DFT results

B33 nitinol by r²SCAN → mass per unit volume 6.531 g/cc, average nearest-neighbor distance 2.518 angstrom, cell length a 2.914 angstrom, lattice parameter b 9.371 angstrom, unit cell dimension c 3.969 angstrom, mean Ti-site bond distance (CN = 7) 2.542 angstrom; vs experiment: TiNi (high-temperature phase, Pm-3m): density 6.45 g/cm³ (Nitinol, near-equiatomic)
rock-salt InN (Fm-3m) by GGA-PBEsol → mass per unit volume 8.563 g/cc, average nearest-neighbor distance 2.320 angstrom, cell length a 4.640 angstrom, mean In-site bond distance (CN = 6) 2.320 angstrom; vs experiment: InN (P63mc): density 6.89 g/cm³ (298 K, Archimedean displacement)
zinc-blende AlP (F-43m) by r²SCAN → mass per unit volume 2.349 g/cc, average nearest-neighbor distance 2.370 angstrom, cell length a 5.472 angstrom, mean Al-site bond distance (CN = 4) 2.370 angstrom; vs experiment: density 2.4 g/cm³ (cubic, 300 K), a = 5.451 Å (sphalerite, 298 K)
Mn2CoFe2 (I4mm) by GGA-PBEsol → mass per unit volume 8.537 g/cc, average nearest-neighbor distance 2.399 angstrom, cell length a 2.772 angstrom, unit cell dimension c 14.21 angstrom, mean Mn-site bond distance (CN = 10) 2.495 angstrom
ZnCdNiO3 (Imm2) by GGA-PBE → mass per unit volume 5.851 g/cc, average nearest-neighbor distance 2.020 angstrom, cell length a 3.400 angstrom, lattice parameter b 3.432 angstrom, unit cell dimension c 13.84 angstrom, mean Ni-site bond distance (CN = 4) 1.955 angstrom
LaBaLiTeO6 (F-43m) by GGA-PBE → mass per unit volume 6.414 g/cc, average nearest-neighbor distance 2.139 angstrom, cell length a 8.066 angstrom, mean La-site bond distance (CN = 12) 2.853 angstrom
tantalum carbide (R3m) by rev-vdW-DF2 → mass per unit volume 12.38 g/cc, average nearest-neighbor distance 2.087 angstrom, cell length a 3.198 angstrom, unit cell dimension c 17.53 angstrom, mean Ta-site bond distance (CN = 3) 2.107 angstrom; vs experiment: TaC (cubic, Fm-3m): density 14.5 g/cm³ (293 K)
LaLiSb2O7 (I-4m2) by r²SCAN → mass per unit volume 5.575 g/cc, average nearest-neighbor distance 2.030 angstrom, cell length a 3.892 angstrom, unit cell dimension c 19.71 angstrom, mean Sb-site bond distance (CN = 5) 1.975 angstrom
Mn6O (P-31m) by GGA-PBEsol → mass per unit volume 8.351 g/cc, average nearest-neighbor distance 1.923 angstrom, cell length a 4.498 angstrom, unit cell dimension c 3.922 angstrom, average distance from the Mn site to its first coordination shell 1.923 angstrom
CdTe (P63/mmc) by GGA-PBE → mass per unit volume 6.837 g/cc, average nearest-neighbor distance 3.078 angstrom, cell length a 4.340 angstrom, unit cell dimension c 7.147 angstrom, mean Cd-site bond distance (CN = 8) 3.202 angstrom; vs experiment: CdTe (F-43m): density 5.84 g/cm³
Ti3CN2 (Cmcm) by r²SCAN → mass per unit volume 5.226 g/cc, average nearest-neighbor distance 2.119 angstrom, cell length a 4.262 angstrom, lattice parameter b 12.83 angstrom, unit cell dimension c 4.267 angstrom
AlSc3N4 (P2/c) by GGA-PBEsol → mass per unit volume 4.294 g/cc, average nearest-neighbor distance 2.155 angstrom, cell length a 5.355 angstrom, lattice parameter b 6.211 angstrom, unit cell dimension c 5.368 angstrom, angle β between the conventional lattice vectors a and c 109.3 °